Formula  Symmetry  Case  Theory  Result
Cs2LiInBr6  P4/mmm  P4/mmm order with 67% unlike pairs  PBE  cell volume per atom 35 A^3/atom
ordered Zr$_{0.25}$Ti$_{0.75}$O$_{2}$  P2/m  (100) in-plane biaxial strain of +1.5%  GFN1-xTB (tight binding)  electron effective mass m* 1.65 mₑ